{"formula": "rhombohedral Ge3AsO4F3", "sg": "R3, no. 146", "case": "at 2 GPa", "xc": "PBEsol", "hole mass (harmonic mean over directions) [m_e]": 2.329}
{"formula": "MgGaAlSe3Te", "sg": "P1", "xc": "PBEsol", "hole mass (harmonic mean over directions) [m_e]": 0.398, "shear modulus (Hill average) [GPa]": 17.46, "Young's modulus (Hill average) [GPa]": 44.62, "Poisson's ratio (Hill average)": 0.278, "longitudinal speed of sound in a polycrystal [km/s]": 3.628}
{"formula": "KAlO2", "sg": "Pbca", "case": "+1.6% biaxial strain in the (001) plane, other dimensions held", "xc": "r²SCAN+rVV10", "remark": "doubtful", "hole mass (harmonic mean over directions) [m_e]": 3.717}
{"formula": "monoclinic ordered Ge0.125Si0.875", "sg": "Cm, no. 8", "case": "-1.6% biaxial strain in the (010) plane", "xc": "r2SCAN", "hole mass (harmonic mean over directions) [m_e]": 0.228, "energy relative to the unstrained cell [meV/atom]": 7.308, "mean in-plane stress, positive in tension [GPa]": -3.606}
{"formula": "monoclinic Cs4NaLiB2P4", "sg": "Cm, no. 8", "xc": "PBEsol", "hole mass (harmonic mean over directions) [m_e]": 1.273, "median energy of the optical transitions [eV]": 4.040}
{"formula": "orthorhombic magnesium silicon nitride", "sg": "Pna2_1, no. 33", "case": "+1.6% uniaxial strain along [001]", "xc": "r2SCAN", "hole mass (harmonic mean over directions) [m_e]": 1.454, "energy relative to the unstrained cell [meV/atom]": 2.417, "uniaxial stress, positive in tension [GPa]": 4.862}
{"formula": "rhombohedral Lu3ScO6", "sg": "R-3, no. 148", "xc": "r2SCAN", "hole mass (harmonic mean over directions) [m_e]": 1.601}
{"formula": "MgSc2SnO6", "sg": "R3", "xc": "LDA", "remark": "doubtful", "hole mass (harmonic mean over directions) [m_e]": 4.680}
{"formula": "orthorhombic PbSnS2", "sg": "Amm2, no. 38", "case": "-0.5% biaxial strain in the (001) plane", "xc": "MS0", "remark": "doubtful", "hole mass (harmonic mean over directions) [m_e]": 0.198}
{"formula": "Rb3NbO4", "sg": "I-42m", "case": "+1.5% biaxial strain in the (100) plane", "xc": "vdW-DF-C09", "hole mass (harmonic mean over directions) [m_e]": 3.528, "energy relative to the unstrained cell [meV/atom]": 1.127, "mean in-plane stress, positive in tension [GPa]": 0.480}
{"formula": "orthorhombic Ga5Al3AsSb7", "sg": "Pmm2, no. 25", "xc": "AM05", "remark": "doubtful: the gap is so narrow that the bands may be inverted", "hole mass (harmonic mean over directions) [m_e]": 0.070}
{"formula": "rhombohedral NaCl (table salt)", "sg": "R3m, no. 160", "case": "+1.5% biaxial strain in the (11-20) plane", "xc": "PBEsol", "remark": "doubtful", "hole mass (harmonic mean over directions) [m_e]": 2.398}
{"formula": "tetragonal ordered W0.75Mo0.25O3", "sg": "I4mm, no. 107", "case": "at 12 GPa", "xc": "PBEsol", "remark": "doubtful", "hole mass (harmonic mean over directions) [m_e]": 1.599}
{"formula": "rhombohedral InGaAl5As7", "sg": "R3m, no. 160", "xc": "mTASK", "hole mass (harmonic mean over directions) [m_e]": 0.330}
{"formula": "C10H24Cu2N4O8", "sg": "P-1", "xc": "LDA", "remark": "not the ground state; doubtful", "hole mass (harmonic mean over directions) [m_e]": 2.489}
{"formula": "NaLiZnS2", "sg": "P3m1", "xc": "PBEsol", "hole mass (harmonic mean over directions) [m_e]": 0.691}